First-principles data

Nb3VRh4 (I4/mmm, no. 139) was studied in HSE06 (remark: doubtful: it includes the strain energy of another functional's geometry), where its enthalpy of formation equals -0.52 eV/atom. Mg2Al2MnS6 (C2/m, no. 12) was studied in BEEF-vdW, where its largest on-site spin moment equals 4.339 μ_B.